| Crystal | Space group | Case | Method | Remark | Result |
|---|---|---|---|---|---|
| Pd2Si | P-62m | Cu migration by the interstitial mechanism | r²SCAN | - | q$_{Bader}$(Cu) at the transition state 0.12 e; Cu magnetic moment at the saddle point 0 μB; transition-state relaxation volume 24.1 Å3; d$_{min}$(Cu-Si) at the TS 2.39 Å; d$_{min}$(Cu-Pd) at the TS 2.66 Å |
| purple plague (AuAl$_2$) | Fm-3m | Au-site Cu | r²SCAN | - | q$_{Bader}$(Cu) -3.16 e; magnetic moment on the Cu atom 0 μB; defect relaxation volume -6.8 Å3; nearest Cu–Al separation 2.51 Å |
| pristine copper (111) substrate | - | surface Cu atom (bonded to 9 Cu, and to W of the adsorbate; 0.1 Å below the adsorbate-free surface's top heavy atom) beside reacted WO2Cl2 (split into ClO2W (on Cu) and Cl (on Cu)), coverage 1.14 per nm² | r2SCAN on r2SCAN+rVV10 geometries | other products may be lower | ground-state Bader charge of Cu -0.20 e; Bader charge on core-ionised Cu, counting the hole's positive charge 0.29 e |
| 2×1-reconstructed Si(100) slab with both atoms of every dimer singly H-terminated | - | Cu atom (in C5H7CuO2; bonded to 2 O, and to 2 Si of the surface) of the adsorbed product of the step Si-H* + Cu(acac)2 → Si-Cu(acac)* + Hacac, coverage 0.85 per nm² | r2SCAN on r2SCAN+rVV10 geometries | the product may have lower forms | ground-state Bader charge of Cu 0.43 e; Bader charge on core-ionised Cu, counting the hole's positive charge 0.95 e; local spin moment m$_s$(Cu) in the ground state 0.17 μB; local spin moment of Cu in the presence of the core hole 0.05 μB; change in adsorbate Bader electron population from the ground state to the core-hole state (overestimates electron transfer) 0.39 |
| zinc sulfide (ZnS) | F-43m | interstitial Cu atom at an intrinsic stacking fault (ISF) on (111), charge +1 | r²SCAN | - | QTAIM charge of Cu at the energetically most favorable site in the fault 0.43 e; d$_{NN}$(Cu), lowest-energy fault site 2.248 Å; copper Bader net charge away from the fault (bulk-like site) 0.48 e; Cu nearest-neighbour distance far from the fault plane 2.353 Å |
| Au | Fm-3m | Cu migration by the vacancy mechanism, on Au's site, paired with a vacancy of Au | r²SCAN | - | q$_{Bader}$(Cu) at the transition state 0.42 e; Cu magnetic moment at the saddle point 0 μB; transition-state relaxation volume -8.7 Å3; d$_{min}$(Cu-Au) at the TS 2.55 Å |
| monoclinic HfO2 | P21/c | Y on Hf's site next to interstitial Cu, charge +2, atom: Cu with 4 O at 1.82 to 1.84 Å and 2 Hf at 2.58 to 2.59 Å, part of the defect | r²SCAN | - | ground-state Bader charge of Cu 1.13 e |